CuPO3F (space group P-1)
functional: DFT-r2SCAN
hull distance: 0.0 meV atom⁻¹
cohesion energy: 4.75 eV atom⁻¹
crystal density: 3.38 g cm⁻³

hexagonal germanium dioxide, Hf_Ge–N_O pair
functional: DFT-HSE06
remark: the host may rearrange around Hf_Ge–N_O(+2); the host may rearrange around N_O(+2)
E_b for Fermi level at the host's own trapped hole's level (positive means attraction): 0.59 eV

rhombohedral Sc₃MnAg₃S₈ (space group R3̄m), (0001) slab, half a plane of Ag termination above 4 S
functional: DFT-r2SCAN
m_loc of the uppermost Mn sites: 3.12 Bohr magnetons

cubic In₅AgS₈ (space group F4̄3m), Agᵢ center, at the allowed chemical potentials that minimize its formation energy
functional: r²SCAN with HSE06 band edges
formation energy (E_F = E_g/2): 0.29 eV

monoclinic Nb₂OF₈ (space group P2/c), Hᵢ center
functional: DD-RSH-CAM
(+1/0) level relative to the valence band maximum: 6.70 eV
donor ionization energy (+1/0): 2.75 eV
acceptor ionization energy (0/-1): 8.38 eV
(0/-1) level's depth below the conduction band minimum: 1.06 eV

orthorhombic ZrY₂S₅ (space group Pnma), (001) slab, S termination above 3 S
functional: DFT-r2SCAN
outward shift δz of outer S atoms with respect to mid-slab: 0.05 angstrom

monoclinic NaNO (space group P2₁/c), C_O center, 4e (0.27, 0.55, 0.18)
functional: r²SCAN with HSE06 band edges
(+2/+1) level relative to the valence band maximum: 0.30 eV
(+2/+1) level's depth below the conduction band minimum: 4.59 eV
(+1/0) level relative to the valence band maximum: 1.34 eV
donor ionization energy (+1/0): 3.56 eV
acceptor ionization energy (0/-1): 3.77 eV
(0/-1) level's depth below the conduction band minimum: 1.13 eV

hafnon (hafnium silicate), N_O–P_Si pair
functional: DFT-HSE06
magnetic moment (q = +2): 0 Bohr magnetons
magnetic moment (q = +1): 1 Bohr magnetons
magnetic moment (q = 0): 0 Bohr magnetons
magnetic moment (q = -2): 0 Bohr magnetons